First-principles data

- Ir1 Na1 O4 Rb1 in Cm: r2SCAN meta-GGA density 4.99 g/cm³, energy above competing phases 167 meV/atom, cohesive energy 4.03 eV/atom
- Li2CdGeSe4 in Pmn21: r2SCAN meta-GGA net magnetic moment 0.00 μB per atom
- Co1 Ge2 Li1 O6 in P1: r2SCAN+U volume 10.9 Å³ per atom
- Ga9 Ir2 Np3 in I4/mmm: r2SCAN meta-GGA largest atomic moment 3.73 μB, magnetisation 0.00 T, size of the spin polarisation at Fermi level 0.0 %, lead of parallel spins over the best other order -7 meV per magnetic atom
- Ca3 Ni3 O12 Pt2 in C2/m: r2SCAN meta-GGA density 5.69 g/cm³, energy above competing phases 117 meV/atom, cohesive energy 4.82 eV/atom
- La1 P2 Rh2 in P4/nmm: r2SCAN meta-GGA volume 17.0 Å³ per atom
- ordered CoRh2Ga0.5Al0.5 in R-3m: r2SCAN meta-GGA formation energy -0.46 eV per atom
- BiBr3 in Pnma: r2SCAN+rVV10 formation energy -0.78 eV per atom [experiment: BiBr3 (P21/c): formation enthalpy = -276 kJ/mol (298 K)]
- Bi1 Er1 Li2 Te4 in R-3m: optB86b-vdW (remark: 4f levels left out) calculated least direct gap 1.27 eV
- Na1 Ni2 O6 Te1 in C2: r2SCAN+U density 4.66 g/cm³, energy above competing phases 36 meV/atom
- Co1 O2 Rb1 in R-3m: GGA-PBE bulk modulus 121 GPa
- Sr5Mn5O13 in P4/m, double counting: following, kelvin: 600: PBEsol+DMFT at 600 K magnetic ions' share of the states at the poorer edge of that gap 54 %